compound  symmetry  case  method  theoretical band-gap energy [eV]
Ta₂NbN₃  P3m1  -  LAK  0.00
CsAlMo₂O₈  P3̄m1  -  HSE06@PBE  5.74
RuNbN2  P3m1  at 9 GPa  PBEsol  0.00
SnZrS₂Te₂  P6̄m2  -  HSE06  0.00